(110)-oriented monoclinic Br₂Cs₂I₄Nb surface in #12, film thickness 6.8 Å by TASK → DOS within ~0.2 eV of EF 0.780 states/eV per atom
(100)-oriented tetragonal InPd₂Ti₂ surface in #127, film thickness 7.4 Å by HSE06 hybrid DFT → DOS within ~0.2 eV of EF 0.646 states/eV per atom
AlMoRu₂, (110) film, ≈8 Å thick, Ru → Cu substitution at the outermost Ru sites by r2SCAN meta-GGA → DOS within ~0.2 eV of EF 0.614 states/eV per atom
(001)-oriented monoclinic Ag₂Au₃Zn₂ surface in #12, film thickness 18.9 Å by HISS → DOS within ~0.2 eV of EF 0.257 states/eV per atom